Simulation summary

amorphous In-Ga-Zn-O (In:Ga:Zn = 1:3:2), O atom (bonded to 1 In, 1 Ga and 2 Zn; 3.44 Å from the defect) at an O vacancy (charge 0; the missing O was bonded to 2 Ga and 1 Zn; nearest metals Ga at 1.6 Å, Ga at 1.7 Å, Zn at 1.8 Å, Ga at 3.7 Å and Zn at 3.9 Å) | r²SCAN (remark: not checked against measurements; a learned potential made the glass; with the core hole its sign may differ) | initial-state O 1s binding-energy shift (relative to its element's mean in the defect-free film) -0.17 eV | initial-state O 1s binding-energy shift (relative to the same atom without the defect) 0.07 eV
a-In-Ga-O (cation ratio In:Ga = 2:1), O atom (bonded to 2 In and 1 Ga; to 3 In without the defect; 3.73 Å from the defect) at interstitial H (charge +1; as a hydroxyl; nearest metals Ga at 2.3 Å, Ga at 2.5 Å, In at 2.7 Å, In at 3.1 Å and In at 3.3 Å) | r²SCAN (remark: not checked against measurements; a learned potential made the glass; includes a lasting rearrangement of the glass; without the cell's charged background, about 0.2 eV higher per unit of positive charge; with the core hole its sign may differ) | initial-state O 1s binding-energy shift (relative to its element's mean in the defect-free film) 0.05 eV | initial-state O 1s binding-energy shift (relative to the same atom without the defect) 0.61 eV
amorphous InGaZnO4, O atom (bonded to 1 In, 2 Ga and 1 Zn; 2.90 Å from the defect) at an O vacancy holding one H (charge +1; as H on metal; the missing O was bonded to 2 Ga and 1 Zn; nearest metals Ga at 1.8 Å, Zn at 1.8 Å, Ga at 2.9 Å, Zn at 3.8 Å and Ga at 3.9 Å) | r²SCAN (remark: not checked against measurements; a learned potential made the glass; without the cell's charged background, about 0.2 eV higher per unit of positive charge; with the core hole its sign may differ) | initial-state O 1s binding-energy shift (relative to its element's mean in the defect-free film) 0.69 eV | initial-state O 1s binding-energy shift (relative to the same atom without the defect) 0.36 eV
amorphous Ga$_2$O$_3$, O atom (bonded to 3 Ga; 3.10 Å from the defect) at an O vacancy (charge 0; the missing O was bonded to 3 Ga; nearest metals Ga at 1.5 Å, Ga at 1.6 Å, Ga at 2.2 Å, Ga at 3.4 Å and Ga at 3.5 Å) | r²SCAN (remark: not checked against measurements; a learned potential made the glass; with the core hole its sign may differ) | initial-state O 1s binding-energy shift (relative to its element's mean in the defect-free film) 0.50 eV | initial-state O 1s binding-energy shift (relative to the same atom without the defect) 0.03 eV